Task: estimate the RPBE ΔSCF on r2SCAN+rVV10 geometries result for a surface Ta atom (bonded to 5 N, and to O of the adsorbate; 0.6 Å below the adsorbate-free surface's top heavy atom) beside reacted acetic acid (split into C2H3O (on Ta) and OH (on Ta)) on structurally distorted (100)-oriented cubic TaN with a bare surface (adsorbed at an areal density of 0.65/nm²) (remark: its lab check passed, but had no case like this; the thin slab distorts; the surface is metastable, as it has a lower form; the slab is probably too thin, so it may be 0.4 eV off; its calibration, in a metal, may not carry over; other products may be lower).
Answer: core-level Ta 4f7/2 binding energy (from the Fermi level, calibrated to one measured line) 23.74 eV